Computed values

Measurements on TaN (hexagonal) find a formation enthalpy of -251 kJ/mol, or -1.3 eV/atom (298 K).
Q: What does GGA-PBE give for hexagonal TaN (space group #189) (remark: doubtful: it includes the strain energy of another functional's geometry)?
A: The formation energy is -1.17 eV per atom.

As measured, ZnS (F-43m) has a formation enthalpy of -206 kJ/mol (zincblende, 298.15 K).
Q: What does PET-MAD-S 1.6 (machine-learned potential) give for sphalerite (ZnS)?
A: The formation energy is -1.02 eV per atom.

Q: What does PET-OMAD-S (machine-learned potential) give for trigonal Y₂InGa₃N₆ (space group #157)?
A: The formation energy is -0.71 eV per atom.

Task: estimate the GGA-PBE result for orthorhombic Cs₄AgAu₃O₄ (space group #42) (remark: doubtful: it includes the strain energy of another functional's geometry).
Answer: formation energy -0.84 eV per atom

Q: What does GGA-PBE give for RuIrNiSi6 (space group Imm2) (remark: doubtful: it includes the strain energy of another functional's geometry)?
A: The formation energy is -0.36 eV per atom.

Q: What does DFT-LDA give for monoclinic As₄P₃Br₃ (space group #8) (remark: doubtful: it includes the strain energy of another functional's geometry)?
A: The formation energy is -0.16 eV per atom.

Q: What does GGA-PBEsol give for ScAlO3 (space group C2/m) (remark: doubtful: it includes the strain energy of another functional's geometry)?
A: The formation energy is -3.30 eV per atom.

Task: estimate the DFT-LDA result for HfTa2W3C6 (space group Pm) (remark: doubtful: it includes the strain energy of another functional's geometry).
Answer: formation energy -0.33 eV per atom